Simulation summary

1. gaseous AlH(SH), name: hydrido(sulfanyl)aluminium: binary-encounter-Bethe (BEB) theory on G0W0 levels//ωB97X-D3(BJ) (remark: not checked against measurements) electron energy at the peak of the ionization cross section 54 eV
2. dangling bond of C3≡Si• type near the SiO$_{2}$ interface with both polar faces of 4H-SiC (model 3), 0.6 Å into the 4H-SiC from interface 1, the Si face, (0001), of 4H-SiC against SiO2, total charge 0, reaction: Si• + H2O → Si-OH + H: HISS (remark: one path at one site in one model; the released atom ends up bonded, not free; the top is that of the reactants' approach, before the bond breaks; not checked against measurements) forward barrier 0.25 eV, reverse barrier 2.85 eV
3. transition state for the gas-phase protolysis reaction Pt(CH$_{3}$O)Cl(CO)$_{2}$ + CH$_{3}$OH → Pt(CH$_{3}$O)$_{2}$(CO)$_{2}$ + HCl, singlet channel, step 1 out of 2: ωB97X-D3(BJ) H-Cl distance (bond that the reaction forms) 1.88 Å, H-Cl Mayer bond order (bond that the reaction forms) 0.27
4. amorphous In-Ga-Zn oxide (In:Ga:Zn = 10:1:1), In atom (bonded to 5 O; to 6 O without the defect; 2.82 Å from the defect) at interstitial H (charge +1; as a hydroxyl; nearest metals Zn at 2.5 Å, In at 2.8 Å, In at 2.9 Å, In at 3.0 Å and In at 3.0 Å): LAK on r²SCAN geometries (remark: such values missed their lab check, which had only other elements; a learned potential made the glass; the structure isn't a minimum in HSE06; includes a lasting rearrangement of the glass) quadrupole coupling C_Q of ¹¹⁵In 266 MHz
5. aqueous [Y(C10H12N2O8)(H2O)2]⁻, dodecahedral, singlet, ligand bound by 2 amine N and 4 carboxyl O; ligand, in any protonation state: ethylenediaminetetraacetate: B3LYP-D4/C-PCM with no outer waters highest harmonic wavenumber 3833 cm-1
6. alpha-As$_{2}$Te$_{3}$, titanium substituting for arsenic, Wyckoff 4i, first shell of 6 Te, mean neighbour distance 2.87 Å, at the chemical-potential limit most favourable to the defect (Ti: -2.48 eV, As: 0 eV, zero = pure element): r²SCAN+rVV10 with HSE06 band edges (remark: the defect may not keep this charge in a larger cell; not checked against measurements) formation energy with Fermi level at valence band top (charge -2) 2.52 eV
7. Si$_{2}$H$_{6}$* + F* → SiH$_{3}$SiH$_{2}$* + HF* reaction on the (131) facet of C54-phase TiSi$_{2}$ (Si/Ti-terminated, a < b < c): RPBE//rev-vdW-DF2 activation barrier from the separately adsorbed reactants 2.08 eV
8. β-Si3N4(10-10) with 4.5 NH2 and 4.5 NH per nm², etch step (*N)3Si(NH2) + HCl(g) → (*N)2SiCl(NH2) + *NH (HCl breaking the Si-N back bond), 1.32 nm² cell: RPBE//r²SCAN+rVV10 (remark: r2SCAN+rVV10 missed its lab check on barriers; a higher saddle may lie on the way; a proton is already shared or passed in the adsorbed state; the saddle covers only a later part of the step) activation barrier (from the adsorbed state) 2.21 eV
9. dissociation of [Ba(C$_{3}$H$_{3}$O$_{4}$)(H$_{2}$O)$_{8}$]⁺ into [Ba(C$_{3}$H$_{2}$O$_{4}$)(H$_{2}$O)$_{6}$], 2 H$_{2}$O and H⁺ in aqueous solution, ligand, in any protonation state: malonate: r²SCAN-D4/SMD//B3LYP-D4 with 12 explicit outer waters (remark: the same calculation in ωB97M-V/SMD missed its lab check; the method's mean absolute error on like measurements is 2.6 log units) pKa at 25 °C 4.8
10. O vacancy with added 2 H near the interface of SiO2 on Si(001) (model 3), 0.3 angstroms inside the silicon from interface 1: HISS (remark: one site in one model; not checked against measurements) binding energy (positive if bound) relative to 2 free H atoms (charge 0 before and after) 5.14 eV, binding energy (positive if bound) relative to 2 free H atoms (Fermi level at the VBM of Si) 5.14 eV, binding energy (positive if bound) relative to 2 free H atoms (Fermi level at mid-gap of Si) 5.14 eV, binding energy (positive if bound) relative to 2 free H atoms (Fermi level at the CBM of Si) 5.14 eV
11. lanthanum diffusion along the Σ11 (113)[1$\bar{1}$0] symmetric tilt grain boundary in face-centered cubic rhodium: DFT-PBEsol (remark: the same calculation in r2SCAN missed its lab check) segregation energy from its most stable site in bulk Rh (negative if bound) -1.56 eV
12. pure Cu (fcc) Σ9 (114)[1$\bar{1}$0] symmetric tilt boundary, uniaxial strain along the GB normal at 0 K with no lateral strain, 54-site bicrystal supercell, shortest dimension 2.5 Å, 12 Å between GBs, E$_{cut}$ = 450 eV, zero strain at the clean bicrystal length, positive in tension: DFT-r2SCAN (remark: a lower structure of the boundary may exist; the cell's two boundaries interact; not fully relaxed) normal stress (at 15.75% strain) 10.7 GPa, normal stress (at 16.5% strain) 11.0 GPa, normal stress (at 18% strain) 10.8 GPa
13. amorphous gallium zinc oxide with an atomic Ga:Zn ratio of 1:2, O atom (bonded to 1 Ga and 2 Zn; 2.43 Å from the defect) at an O vacancy (charge +2; the missing O was bonded to 1 Ga and 2 Zn; nearest metals Zn at 2.1 Å, Zn at 2.1 Å, Ga at 2.5 Å, Zn at 2.9 Å and Zn at 3.3 Å): LAK on r²SCAN geometries (remark: such values missed their lab check; a learned potential made the glass; includes a lasting rearrangement of the glass) quadrupole coupling C_Q of ¹⁷O 4.27 MHz
14. HfAu3 in Pmmn, with the a axis shorter than b: RPBE (remark: not checked against measurements) Fermi surface area summed over both spins 21.2 Å⁻², mean Fermi velocity 6.04 ×10⁵ m/s, density of states at the Fermi level 0.438 states/(eV atom)
15. amorphous mixed oxide of indium, gallium and zinc in the atomic proportions 2:3:1, Zn atom (bonded to 4 O at 1.95 to 1.99 Å), defect-free, melt-quenched sample 5: LAK on r²SCAN geometries (remark: such values missed their lab check; a learned potential made the glass) quadrupole coupling C_Q of ⁶⁷Zn 20.6 MHz
16. wurtzite ZnO in P63mc, As on O's site, net spin 1 μB at charge +4 and 0 μB at charge +3: DFT-r2SCAN (remark: it has rearranged away from the named sites; one charge is never the lowest (negative U); the same atoms are lower as another defect; an unsure charge correction; one charge would lose its carrier to a band) mass-weighted displacement ΔQ between the charge states (+4/+3) 3.58 amu^½ Å, largest displacement of an atom between the charge states (+4/+3) 0.23 Å
17. nitrogen diffusion along the Σ11 (113)[1$\bar{1}$0] symmetric tilt grain boundary in face-centered cubic iridium: DFT-PBEsol (remark: the same calculation in r2SCAN missed its lab check) energy of the substitutional N above the most stable state of N there 0.90 eV, energy of the interstitial N above the most stable state of N there 0.00 eV
18. gaseous GeMe3(NCO), name: (isocyanato)trimethylgermane: G0W0@ωB97X-D3(BJ)//ωB97X-D3(BJ) (remark: not checked against measurements) binding energy of occupied level 10 (counted from the highest, with levels of like energy grouped) 22.5 eV, binding energy of occupied level 11 (counted from the highest, with levels of like energy grouped) 23.5 eV, binding energy of occupied level 12 (counted from the highest, with levels of like energy grouped) 28.3 eV, binding energy of occupied level 13 (counted from the highest, with levels of like energy grouped) 33.1 eV
19. H$_{2}$S/zb-ZnS(110) (one molecule per top-layer Zn, 1/3 dissociated into SH and H), band of the S-H stretch of weakly hydrogen-bonded SH2 bonded to Zn (the 2nd highest in wavenumber of 4 such; one mode per cell), cell area 1.2 nm²: r²SCAN+rVV10 (remark: rough for a hydrogen-bonded group) anharmonic wavenumber (Morse estimate) 2249 cm-1
20. gaseous B(vinyl)Cl2, name: dichloro(vinyl)borane: binary-encounter-Bethe (BEB) theory on G0W0 levels//ωB97X-D3(BJ) (remark: not checked against measurements) total electron-impact ionization cross section at 12 eV 0.169 Å², total electron-impact ionization cross section at 15 eV 1.67 Å², total electron-impact ionization cross section at 20 eV 4.82 Å², total electron-impact ionization cross section at 30 eV 9.31 Å², total electron-impact ionization cross section at 50 eV 12.9 Å², total electron-impact ionization cross section at 70 eV 13.5 Å²
21. monoclinic HfO$_{2}$ in P2$_{1}$/c, fluorine-lanthanum pair (F$_{O}$–La$_{Hf}$), q = 0, 3-fold coordinated O site, host O–Hf bond lengths 2.04–2.14 Å: DFT-r2SCAN (remark: such values missed their lab check) initial-state O 1s binding-energy shift from the perfect crystal (one atom 4.8 Å from the defect's centre) 0.32 eV, initial-state O 1s binding-energy shift from the perfect crystal (one atom 5.3 Å from the defect's centre) -0.20 eV
22. amorphous mixed oxide of indium, gallium and zinc in the atomic proportions 3:2:1, O atom (bonded to 1 In and 2 Ga; 3.17 Å from the defect) at interstitial H (charge -1; as H on metal; nearest metals Zn at 1.8 Å, In at 1.8 Å, In at 2.7 Å, Zn at 3.3 Å and Zn at 3.3 Å): DFT-r2SCAN (remark: not checked against measurements; a learned potential made the glass; usually not the lowest form at this charge; without the cell's charged background, about 0.2 eV higher per unit of positive charge; with the core hole its sign may differ) initial-state O 1s binding-energy shift (relative to its element's mean in the defect-free film) 0.10 eV, initial-state O 1s binding-energy shift (relative to the same atom without the defect) 0.01 eV
23. Q³ α-cristobalite SiO$_{2}$(101) surface (4.9 SiOH nm⁻²), band of the O-H stretch of hydrogen-bonded OH bonded to Si (one mode per cell) at the reacting site after the step O-HfCl(OH)2* + H2O → O-Hf(OH)3* + HCl (earlier: HfCl4 binds at O-H and loses Cl as HCl, then H2O replaces the grafted group's Cl with OH, releasing HCl (twice)), cell area 1.6 nm²: DFT-PBEsol (remark: the product may have lower forms) mean length of the stretching bonds 1.007 Å
24. reactant complex of the gas-phase protolysis Rh(hfac)(CO)2 + (CH3)2NNH2 → Rh(CH3N(CH3)NH)(CO)2 + Hhfac, singlet; Hhfac: hexafluoroacetylacetone (enol), hfac: hexafluoroacetylacetonate: ωB97X-D3(BJ) H-O distance (bond that the reaction forms) 2.11 Å, H-O Mayer bond order (bond that the reaction forms) 0.00
25. bilayer of α-In$_{2}$Se$_{3}$-type Ga$_{2}$S$_{3}$ (fourfold side up) on α-In$_{2}$Se$_{3}$-type Ga$_{2}$S$_{3}$ (fourfold side down) sliding from AbBcA BaCcB to AbBcA CbAaC stacking, site order: bottom to top, uppercase = anion: optB86b-vdW (remark: not checked against measurements; this method probably binds layers somewhat too strongly) interlayer binding energy 20.20 meV/Å²
26. excess bromine atom in a-WN, averaged over structural models: DFT-r2SCAN (remark: not checked against measurements; a site's energy may be too low, if the glass itself settled; a most stable site has a host atom moved to another place, and a lower one may have been missed; the glass itself settled at a site, which makes this unsure; a learned potential made the glass) zero-point correction to the solution energy at the most stable site (from Br2 gas) 0.02 eV
27. Si–O bond cleavage of Si(CH$_{2}$Cl)(CH$_{3}$)$_{2}$–OSiH$_{3}$ by HF in aqueous solution (cluster model of a silylated oxide or low-k dielectric film), 3 additional explicit water molecules, 1 M etchant, associative mechanism: LC-ωPBE-D3(BJ)/SMD//B3LYP-D4 (remark: this method missed its lab check) Gibbs energy of the reactant complex relative to the separated reactants (25 °C) 30.3 kJ/mol, Gibbs energy of the intermediate relative to the separated reactants (adduct, 25 °C) 104.6 kJ/mol, Gibbs energy of the product complex relative to the separated reactants (25 °C) 26.2 kJ/mol
28. the aqueous equilibrium [Fe(C6H5O2)(H2O)4]⁺ ⇌ [Fe(C6H4O2)(H2O)4] + H⁺, ligand, in any protonation state: catecholate: ωB97M-V/SMD//B3LYP-D4 with 12 explicit outer waters (remark: this method missed its lab check; the method's mean absolute error on like measurements is 1.6 log units) pKa at 25 °C 4.6, standard Gibbs energy of reaction at 25 °C 26.3 kJ/mol
29. a-InGaZnO$_{4}$ functionalized with OH at 6.9 groups/nm², C atom (bonded to H and 2 C; C-C 1.38 to 1.45 Å) of intact adsorbed Pt(MeCp)Me3, areal coverage of 0.86 per square nanometer: HSE06 ΔSCF on r²SCAN+rVV10 geometries (remark: its lab check passed, but had no case like this; one small patch, and a learned potential made the glass; the surface is metastable, as it has a lower form; partly dissociated, with a bond stretched by over 18%; a bond of the surface opens) core-level C 1s binding energy (from the vacuum level of the adsorbate-free surface, calibrated to one measured line) 288.72 eV
30. hafnon (HfSiO$_{4}$), titanium-vacancy pair (Ti$_{Hf}$–V$_{O}$), charge +1, spin 1/2, about Cs symmetry, nucleus: Hf with 8 O at 2.11 to 2.27 Å, 3.62 Å from the atom with the most spin: DFT-HSE06 (remark: hardly checked against measurements for such a metal; the isotropic part lacks core polarization) principal ¹⁷⁷Hf hyperfine value (smallest in size) 7.90 MHz, principal ¹⁷⁷Hf hyperfine value (middle in size) 8.07 MHz, principal ¹⁷⁷Hf hyperfine value (largest in size) 9.25 MHz
31. gaseous SnCl4, name: tin tetrachloride: binary-encounter-Bethe (BEB) theory on G0W0 levels//ωB97X-D3(BJ) (remark: not checked against measurements) electron energy at the peak of the ionization cross section 68 eV
32. (010) YF$_{3}$ with one additional YF$_{3}$ unit, reaction Y* + 3 F* + Hhfac(g) → YF2(hfac)(g) + HF(g) at the added Y atom (originally bonded to 6 F), 1.66 nm² surface cell: ωB97M-V//r²SCAN+rVV10 (remark: r2SCAN+rVV10 missed its lab check on which materials etch) overall reaction energy per atom removed 2.57 eV